Calculated properties

Calculations on an O atom (neighbours Ga at 1.88 Å (which has 4 O), In at 2.07 Å (5 O), In at 2.12 Å (5 O); 2.76 Å from the defect) at an O vacancy holding one H (charge +1; as H on metal; the missing O was bonded to 2 Ga and 1 Zn; nearest metals Zn at 2.0 Å, Ga at 2.5 Å, Ga at 3.3 Å, In at 3.6 Å and In at 3.7 Å) in low-density amorphous InGaZnO4 (4.75 g/cm³) with LAK on r2SCAN geometries (remark: such values missed their lab check; a learned potential made the glass; includes a lasting rearrangement of the glass) yield a ¹⁷O C_Q of 4.98 MHz and an EFG asymmetry parameter η of 0.52.